Calculated properties

| formula | symmetry | theory | result |
|---|---|---|---|
| hexagonal Mn4Sb3Te | No. 187 | r²SCAN | average partial charge on manganese by Bader partitioning 0.75 e; average partial charge on antimony by Bader partitioning -0.68 e; average partial charge on tellurium by Bader partitioning -0.94 e |
| cubic U4Os7Ge6 | No. 229 | r²SCAN | calculated VBM–CBM gap 0.0 eV |
| rhombohedral SrCa8Sb6 | No. 148 | r2SCAN+rVV10 | nearest-neighbour bond length d(Ca–Sb) 3.06 angstrom; nearest-neighbour bond length d(Sr–Sb) 3.45 angstrom |
| rhombohedral TlCaTeBr | No. 160 | HSE06 | calculated smallest direct gap 2.99 eV; calculated band gap including spin-orbit coupling 2.35 eV; calculated smallest direct gap including spin–orbit coupling (SOC) 2.69 eV |